According to r2SCAN, the (103) Ti$_{2}$Os$_{4}$SnGe surface (P4/mmm, #123) has a surface energy per unit area of 2.60 J m-2.
According to the study of a defect (r2SCAN+rVV10, along one configuration coordinate), Ge substituting for As (GeAs) in Al$_{5}$As$_{3}$S$_{3}$ (P2$_{1}$, #4) has a room-temperature spectral width of the acceptor emission of 0.35 eV and a total Huang-Rhys (HR) factor of the defect centre of 9.4.
At the r2SCAN level, CsAg$_{2}$Te$_{2}$ (Pnma, #62) shows a cell volume per atom of 32.3 Å3/atom.
At the r2SCAN level, the (010) beta-tungsten monoboride surface (Cmcm, #63) shows a surface energy per unit area of 2.61 J m-2.
At the r2SCAN level, the (211) surface of Fe2Pt6Be (Fm-3m) (remark: perhaps lowered by a distortion) shows a surface energy per unit area of 1.29 J m-2.
According to r2SCAN, the (100) ZrIr$_{2}$Zn surface (Fm$\bar{3}$m, #225) has a surface energy per unit area of 2.46 J m-2.
At the HSE06 level, PbGa$_{8}$Ti$_{7}$O$_{28}$ (P1, #1) shows a calculated band gap with SOC of 3.38 eV, a mass per unit volume of 4.63 g/cm³ and an E$_{compound}$ − E$_{competing}$ phases of 88 meV per atom.
At the r2SCAN level, anti-rutile dititanium nitride shows a ρλ product of 13.0 10⁻¹⁶ Ω m², a resistivity × electron MFP, best axis of 7.4 10⁻¹⁶ Ω m², a product of bulk resistivity and mean free path along the least favourable axis of 20.7 10⁻¹⁶ Ω m² and a charge-current spin polarization P$_{j}$ (majority spin positive) of 0.00 %.
At the r2SCAN level, CeNiSb (P6$_{3}$/mmc, #194) shows a calculated bandgap energy of 0.00 eV.
According to r2SCAN, Ca3MgTe4O16 (P2) has a magnetic moment of 0.00 Bohr magnetons per atom.
At the r2SCAN+rVV10 level, ZnIn2SiP4 (I-42m) shows a cell volume per atom of 22.0 Å3/atom.
At the r2SCAN+rVV10 level, the (112) Ta$_{2}$Co$_{2}$GaSb surface (P$\bar{4}$m2, #115) (no spin) shows a WF of 4.50 eV.
At the r2SCAN level, Ga$_{2}$Ti$_{5}$O$_{3}$ (P3m1, #156) shows a magnetic moment of 0.00 Bohr magnetons per atom.
According to r2SCANh, Cu$_{4}$TiTe$_{4}$ (P$\bar{4}$3m, #215) has a cell volume per atom of 23.9 Å3/atom.
According to an optimally tuned hybrid (PBE-based), thortveitite-type magnesium diarsenate has a tuned short-range exact-exchange mixing parameter of 32.1 % and a quadratic spread of the Wannier function used to tune the functional of 0.84 Å².
According to r2SCAN, Sn$_{3}$Ge(HPO$_{3}$)$_{4}$ (P1, #1) has a cell volume per atom of 16.1 Å3/atom.
According to r2SCAN+rVV10, Y$_{2}$MgNSe$_{2}$F (P2$_{1}$/m, #11) has a mass per unit volume of 4.90 g/cm³, an E$_{compound}$ − E$_{competing}$ phases of 22 meV per atom and a cohesion energy of 5.48 eV/atom.
According to HSE06, Mg2Al2Se5 (C2) has a calculated bandgap energy of 3.25 eV.
At the HSEsol level, Zn$_{2}$Al$_{2}$Se$_{5}$ (C2, #5) shows a cell volume per atom of 23.4 Å3/atom.
According to PBEsol, the (011) La$_{3}$GaC surface (Pnma, #62) has a surface energy per unit area of 0.74 J m-2.
At the r2SCAN+rVV10 level, Ba$_{2}$CaH$_{6}$ (P$\bar{6}$m2, #187) shows a magnetic moment of 0.00 Bohr magnetons per atom.
According to HSE06, Nb$_{3}$VO$_{6}$(SO$_{4}$)$_{4}$ (P2, #3) has a calculated bandgap energy of 2.75 eV.
At the r2SCAN+rVV10 level, Sc$_{2}$Ni$_{3}$ZnSb$_{3}$ (Imm2, #44) shows a cell volume per atom of 18.1 Å3/atom.
At the r2SCAN level, Ca3Hf5O3N5 (P4/mmm) shows a formation energy of -2.33 eV/atom.